We ran HSE06 on r2SCAN+rVV10 geometries on a vacuum-separated ZrO2 (001) slab containing 8 cation planes and constructed from the non-centrosymmetric orthorhombic structure (space group Pca2_1) ([001] polar axis, fluorine replacing oxygen 2 for 1, 2 O replaced per 27 Å² on each face, face polarity from the unrelaxed cut) (remark: not checked against measurements; the film left that phase as it relaxed, and what it became depends on the search; rough, as the bare film leaves this phase) and found that its formation energy of the F-substituted slab from the clean slab and HF with loss of H2O, per O replaced by 2 F (negative if favourable) is -2.433 eV.